Computed values

| formula | symmetry | case | theory | remark | result | observed |
|---|---|---|---|---|---|---|
| body-centered cubic Au (311) surface | - | 6.4-Å-thick slab | r2SCAN meta-GGA | - | calculated band gap E<sub>g</sub> 0.00 eV | bulk Au (phase not stated): band gap 0 eV (a metal, no gap) |
| Hg<sub>3</sub>Se<sub>2</sub>Te (010) surface | Cc, No. 9 | 6.7-Å-thick slab | DFT-LDA | - | IP 5.36 eV | - |
| Ti<sub>5</sub>MnIr<sub>6</sub> | Immm, No. 71 | - | BEEF-vdW | - | DOS near E<sub>F</sub> (about ±0.4 eV) 0.623 states/eV per atom; spin polarisation in the vicinity of the Fermi level -7.75 %; largest local magnetic moment (spin contribution) 2.287 μB | - |
| RbPS<sub>3</sub> (110) surface | Immm, No. 71 | 5.4-Å-thick slab | r²SCAN+D3(BJ) | - | calculated band gap E<sub>g</sub> 2.39 eV | - |
| RuO<sub>3</sub> (11-20) surface | P6<sub>3</sub>22, No. 182 | 11.8-Å-thick slab | DFT (PBEsol) | - | E<sub>vac</sub> − E<sub>F</sub> 6.60 eV | - |
| NiCu2Al | I4/mmm | (100) surface, 5.3 Å film | HSE06 hybrid DFT | doubtful | E<sub>vac</sub> − E<sub>F</sub> 4.47 eV | - |
| Mo<sub>2</sub>CoIr<sub>2</sub>Si<sub>4</sub> | Imm2, No. 44 | - | r2SCAN meta-GGA | - | heat of formation -0.37 eV/atom | - |
| ordered Ba<sub>0.5</sub>Sr<sub>0.5</sub>CdHg | Imm2, No. 44 | - | AM05 | doubtful: it includes the strain energy of another functional's geometry | heat of formation -0.37 eV/atom | - |
| Sc4CSe3 | I4/mmm | - | DFT-LDA | - | volume 17.6 Å³ per atom | - |
| Zr<sub>2</sub>RuRh | Amm2, No. 38 | - | PET-OMAD-S (machine-learned potential) | - | polycrystalline shear modulus in the Voigt-Reuss-Hill approximation 55.13 GPa; polycrystalline Young's modulus (Hill) 149.3 GPa; highest zone-center phonon frequency of the computed cell 233.8 cm⁻¹; ν<sub>VRH</sub> 0.354; aggregate compressional wave velocity V<sub>P</sub> 5.135 km s⁻¹; transverse sound velocity v<sub>t</sub> of the polycrystalline aggregate 2.441 km s⁻¹ | - |
| Pd<sub>5</sub>AuIn<sub>6</sub> | P2/m, No. 10 | - | r2SCAN meta-GGA | - | lattice parameter a 4.652 Å; b 6.551 Å; lattice parameter c 7.350 Å | - |
| FePt2Ni | P4/mmm | - | SOGGA | - | DOS near E<sub>F</sub> (about ±0.4 eV) 0.967 states/eV per atom; spin polarisation in the vicinity of the Fermi level -52.64 %; largest local magnetic moment (spin contribution) 3.166 μB | - |